## gaseous InH2(NEt2), name: (diethylamido)dihydridoindium
ωB97M-V without VV10//ωB97X-D3(BJ) results
dipole moment: 0.55 D

## amorphous Si3N4 with 4.3 NH2 and 4.3 NH per nm², reaction [C4H11N]* + MoCl5 → [C4H11N]·MoCl5 at a full inhibitor layer of butylamine (bound by BuNH2 → C4H11N*; 1.7 per nm²), 1.16 nm² cell
r2SCAN+rVV10 results
remark: an unconfirmed saddle; one patch of a glass that a learned potential made; the slab has a lower form
Bader charge of the reacting Si atom at the transition state: 3.19 e
Bader charge of the reacting N atom at the transition state: -1.20 e
Bader charge of the reacting Mo atom at the transition state: 1.93 e

## isolated system of one neutral cadmium atom and one neutral mercury atom, lowest electronic state found, head-on collision, by centre-of-mass energy
scalar-relativistic PBE0 results
remark: not checked against measurements
distance of closest approach (at 1 eV): 2.406 Å
distance of closest approach (at 3 eV): 2.141 Å
distance of closest approach (at 10 eV): 1.845 Å
distance of closest approach (at 30 eV): 1.577 Å
distance of closest approach (at 100 eV): 1.282 Å
distance of closest approach (at 300 eV): 1.017 Å

## the aqueous cleavage of the Si-N bond of Si(NH2)3-NHCH3 (a cluster model of SiCN) by acid hydrolysis with H3O⁺, 3 further explicit waters, etchant at 1 mol/L, an alternative to the lowest path found, associative path
PBE0-D3(BJ)/SMD//B3LYP-D4 results
remark: this method missed its lab check; ωB97M-V's Si-N barriers are far below those from measured etch rates
Gibbs energy barrier at 25 °C (largest rise from the reactants or any minimum reached first): 35.3 kJ/mol

## H_i in a-In-Ga-Zn-O (In:Ga:Zn = 3:2:1), Fermi level at the conduction band minimum, against ½H2
DD-PBE0 results
remark: a learned potential made the glass; not checked against measurements
standard deviation over samples of the formation energy at the most stable site (charge +1): 0.15 eV
standard deviation over samples of the formation energy at the most stable site (charge -1, counting only the hydride at -1): 0.21 eV

## H at an interstitial site in amorphous Ga-Zn oxide (Ga:Zn = 2:1 at. ratio), 168-atom sample no. 6, Fermi level at the conduction band minimum, against ½H2
HSE results
remark: a learned potential made the glass; the activation energy is too high, to judge by measurements
lowest formation energy plus long-range migration barrier (charge +1): 1.16 eV

## Ta(NMe2)5 adsorbed on bare amorphous InGaZnO4, coverage 0.86 per nm², reacted: split into TaC8H24N4 (on Ga and O) and C2H6N (on Ga), 1 Ta-N bond opened
HSE06-D3//r2SCAN+rVV10 results
remark: not checked against measurements; one small patch, and a learned potential made the glass; other products may be lower
reactive adsorption energy from the gas (negative if exothermic): -3.77 eV

## Zn–Br bond cleavage in adsorbed ZnBr on Mo(110), leaving Zn* and Br*
rev-vdW-DF2 results
remark: this method missed its lab check
activation barrier from the adsorbed reactant: 0.05 eV

## reaction NO* → N* + O* on Si-terminated ZrSi2(021) (axes c < a < b)
optB88-vdW//rev-vdW-DF2 results
remark: not checked against measurements; the surface itself rearranges
reaction energy (each species adsorbed separately): -3.26 eV

## α-Al2O3 (R-3c), Li on Al's site, charge -2, atom: Al with 6 O at 1.88 to 1.94 Å, 2.7 Å from the defect
r2SCAN ΔSCF results
remark: such values missed their lab check, which had only other elements
core-level Al 2p binding-energy shift (relative to the perfect crystal): -1.22 eV
initial-state part of the Al 2p shift (relative to the perfect crystal): -1.23 eV
final-state (screening) part of the Al 2p shift (relative to the perfect crystal): 0.01 eV

## the reaction NH3* + I* → NH2* + HI* on Si-terminated hexagonal MoSi2(10-11)
RPBE//rev-vdW-DF2 results
remark: the surface itself rearranges
activation barrier from the separately adsorbed reactants: 1.49 eV

## amorphous gallium zinc oxide with an atomic Ga:Zn ratio of 1:2, O atom (neighbours Ga at 1.85 Å (which has 4 O), Zn at 1.95 Å (4 O), Zn at 1.97 Å (4 O); 4.94 Å from the defect) at an O vacancy holding one H (charge 0; as H on metal; the missing O was bonded to 4 Zn; nearest metals Zn at 1.7 Å, Zn at 2.0 Å, Zn at 2.3 Å, Zn at 2.7 Å and Zn at 3.2 Å)
r²SCAN results
remark: not checked against measurements; a learned potential made the glass; it may ionize in a larger cell; this form is never the stable one in HSE06
isotropic ¹⁷O hyperfine coupling: -71.4 MHz
principal ¹⁷O hyperfine value (smallest in size): -62.2 MHz
principal ¹⁷O hyperfine value (middle in size): -62.3 MHz
principal ¹⁷O hyperfine value (largest in size): -89.9 MHz